## shorted FeCAP made of (001)-oriented Pca21 Hf0.5Zr0.5O2 and Mo(110) electrodes, 8 cation planes thick, ordered alloy, bcc Mo strained to fit the film, abrupt single-domain model, polarization counted from cubic fluorite, with Sc in place of all the outermost cations and 1/2 O removed for each outermost cation at its top interface, at the top electrode
r2SCAN+rVV10 results
remark: this method missed its lab check; includes any change in the interface's bonding
change in electron barrier height on polarisation reversal (pointing away from the electrode minus towards it): 1.74 eV
effective screening length of the electrodes: 0.178 Å

## initially bare Ta(110), after adsorbing 6.5 O per nm², removal of one surface atom as Ta(g), 0.92 nm² cell
r2SCAN+rVV10 results
remark: not checked against measurements; an upper bound
removal energy of the most easily removed site found, with surface species providing any ligands: 8.80 eV

## the gas-phase protolysis WH2Cp2 + CH3CH(CH3)OH → WH(CH3CH(CH3)O)Cp2 + H2
ωB97X-D3(BJ) results
entropy of the singlet transition state relative to the separated reactants at 298 K and 1 bar: -170.1 J/(mol K)
ΔE_ZPE (singlet TS minus separated reactants): -13.0 kJ mol⁻¹

## the second intermediate in the aqueous cleavage of the Si-H bond of SiF3-H by HF2⁻ with NH4⁺, 3 further explicit waters, etchant at 1 mol/L, its parts already together, associative path; at this point: adduct
ωB97M-V/SMD//B3LYP-D4 results
Wiberg bond order between the central Si and the leaving H: 0.79
IAO partial charge of the central Si: 1.74 e
charge of the departing H atom in the intrinsic atomic orbital basis: -0.30 e
Wiberg bond index (WBI) for the new Si-O bond: 0.34

## gas-phase abstraction MoCp2Cl2 + CH3 → MoCp2Cl + CH3Cl
ωB97X-D3(BJ) results
partial atomic charge (Hirshfeld) on Mo in product 1: 0.41 e
new C–Cl bond length in the second product: 1.77 Å
Mayer's bond order for the new carbon-chlorine bond in the second-listed product: 0.97
Hirshfeld charge at the C center of the second product: -0.08 e

## bare Rh(111) surface, ordered monolayer of the thiol C2H6S (R-SH → RS* + ½ H2, R = ethyl), grafting density 4.02 molecules/nm², 1 per simulation cell
rev-vdW-DF2 results
remark: this kind of calculation missed its lab check; such changes were mostly too negative
ΔWF upon coating: -1.61 eV

## amorphous Ga-Zn oxide (Ga:Zn = 1:2), O atom (neighbours Ga at 1.83 Å (which has 5 O), Zn at 1.86 Å (4 O), Zn at 2.01 Å (4 O); 2.68 Å from the defect) at an O vacancy holding one H (charge -1; as H on metal; the missing O was bonded to 4 Zn; nearest metals Zn at 1.7 Å, Zn at 2.0 Å, Zn at 2.3 Å, Zn at 2.7 Å and Zn at 3.3 Å)
DFT-r2SCAN results
remark: such values missed their lab check; a learned potential made the glass; it may ionize in a larger cell; metals trap two of the electrons, and in HSE06 such forms are almost never as stable as charge +1; includes a lasting rearrangement of the glass
electric quadrupole coupling constant C_Q of the O-17 nucleus: -2.81 MHz
quadrupolar asymmetry parameter η_Q: 0.87

## single Cu atom adsorbed on monolayer 1T-PtS2
HSE06+D3(BJ)//r2SCAN+rVV10 results
remark: the same calculation in r2SCAN+rVV10 missed its lab check on metal adatoms
adsorption energy referenced to the isolated gas-phase atom (negative if bound): -1.781 eV

## aq. ClO⁻ oxidation of Si(GeH3)3-GeH3 (Si-Ge bond, cluster model for SiGe), 3 additional explicit water molecules, 1 M etchant, single-step oxidation
r2SCAN-D4/SMD//B3LYP-D4 results
remark: this method missed its lab check; the change with temperature is unreliable; only the oxidant's O transfer was searched, and its Cl transfer may be much faster; ωB97M-V's barriers for Ge and SiGe are far above those from measured etch rates
lg(k/s⁻¹) per bond from Eyring theory at 80 °C and c(etchant) = 1 mol/L: 5.0

## transition state for the gas-phase ligand-exchange reaction PtF6 + SiH2I2 → PtF5I + SiH2FI, 2-step triplet route, step 2
ωB97X-D3(BJ) results
silicon–fluorine distance for the bond that the reaction forms: 1.65 Å
Mayer bond order of the Si–F bond formed in the reaction: 0.85

## amorphous In-Ga-Zn-O (In:Ga:Zn = 2:3:1), In atom (with a share of the trapped electrons; neighbours O at 2.08, 2.12, 2.12 and 2.36 Å; nearest metal Zn at 2.53 Å; 2.2 Å from the defect) at an O vacancy with one H 2.9 Å away (charge -1; as H on metal; the missing O was bonded to 2 In and 2 Ga; the metals nearest to the vacant site are Zn at 0.9 Å, In at 2.2 Å, In at 2.4 Å, Ga at 2.6 Å and Zn at 3.4 Å)
r2SCAN ΔSCF results
remark: not checked against measurements; a learned potential made the glass; metals trap two of the electrons, and in HSE06 such forms are almost never as stable as charge +1; without the cell's charged background, about 0.2 eV higher per unit of positive charge
In 3d binding energy relative to the average for indium in the defect-free film: -0.52 eV

## rhodium interstitial in amorphous ZrO2, E_F at midgap
HSE06 on r2SCAN geometries results
remark: not checked against measurements; a learned potential made the glass
thermodynamically stable charge state: 2 e

## zinc blende InP, defect pair of Si at the In position and Mg at the In position (SiIn–MgIn), charge 0, Cs symmetry, local vibrational mode: the 3rd highest of 12 found about its light atoms
RPBE at r2SCAN's lattice results
remark: further local modes may be missing
harmonic frequency calculated in the 64-atom host supercell with one k-point: 408 cm⁻¹

## cubic diamond (C), defect pair of a substitutional Be atom and a substitutional B atom (BeC–BC), charge 0, spin 1/2, about Cs symmetry, nucleus: C with 3 C at 1.50 to 1.52 Å and 1 Be at 1.68 Å, with the most spin
r2SCAN on HSE06 geometries results
remark: probably depends on the cell's size; in a test radical the isotropic part was over 25% off the all-electron value
isotropic ¹³C hyperfine coupling constant: 40.0 MHz
b(¹³C) (where A∥ = a + 2b): 23.9 MHz

## single Ag adatom on monolayer h-BN under 3% of biaxial tension
transition-state theory on PBEsol results
remark: the same calculation in r2SCAN+rVV10 missed its lab check on barriers; the search for paths was incomplete; the prefactor is assumed, and may be tenfold off; only a scale, as the barrier is under 3 kT
rate constant k_hop(25 °C) per path, easiest direction: 2.2e+12 s⁻¹
rate constant k_hop(100 °C) per path, easiest direction: 3.4e+12 s⁻¹
rate constant k_hop(250 °C) per path, easiest direction: 6e+12 s⁻¹
rate constant k_hop(400 °C) per path, easiest direction: 8.8e+12 s⁻¹

## N on O's site with added F near the interface of amorphous HfO2 on amorphous In2O3, 5.5 Å into the amorphous In2O3 from interface 1
DFT-HSE06 results
remark: one site in one model; includes a wider rearrangement of the stack; a lower state of another sort isn't counted; an unsure charge correction; not checked against measurements
E_b (positive if bound) vs. interstitial F 5.8 Å into amorphous In2O3, E_F at the conduction band minimum of amorphous In2O3: 0.37 eV